Simulation summary

Al(C₂H₅)₃F* dissociation to Al(C₂H₅)₃* + F* on the RhAl(110) surface exposing both Al and Rh by rev-vdW-DF2 => Al-F distance in the transition state (breaking bond) 2.76 Å, magnitude of the transition state's imaginary frequency (rigid slab) 52 cm-1, net Bader charge on the adsorbate in the transition state -0.37 e, zero-point correction to the forward barrier 0.00 eV
Al(N(CH₃)₂)F* → Al(N(CH₃)₂)* + F* on the Al-terminated γ-TiAl(110) surface by rev-vdW-DF2 => Al-F distance in the transition state (breaking bond) 3.52 Å, magnitude of the transition state's imaginary frequency (rigid slab) 79 cm-1, net Bader charge on the adsorbate in the transition state -1.65 e, zero-point correction to the forward barrier -0.02 eV